First-principles data

Formula & Symmetry & Theory & Magnetic moment per atom [μB per atom] \\
\hline
Ca3MnGe2O8 & C2/c, no. 15 & PBE+U & 0.36 \\